elemental selenium (Se) (P3121, no. 152), at p = 1.5 GPa; HSE06; computed E_g 0.9 eV [experiment: Se (hexagonal tellurium structure) at ambient pressure: band gap = 1.8 eV (298 K)]
ordered Ga0.5Al0.5N (Pmn21, no. 31), +1.2% uniaxial strain parallel to [100]; HSE06@PBE; computed E_g 4.0 eV